According to r²SCAN+rVV10, Ba2AgAs in Fm-3m, no. 225 has a density of 6.00 g/cm³, an energy above competing phases of 79 meV/atom and a cohesive energy of 3.54 eV/atom.

At the DFT-r2SCAN level, a (112)-oriented GaGeSi3As surface in P2_12_12_1, no. 19 (remark: may be polar) shows a surface energy of 1.08 J/m².

At the at 0 K, r²SCAN+D4 level, TeSe in P3_221, no. 154 shows a largest clamped Pockels coefficient r of 10.81 pm/V, a largest clamped n³r of 530.5 pm/V and a clamped n³r over the permittivity along the field in the best direction of 32.62 pm/V.

At the r²SCAN+D4 level, a (10-14)-oriented platinum diphosphide surface in R-3m, no. 166 shows a surface energy of 1.33 J/m².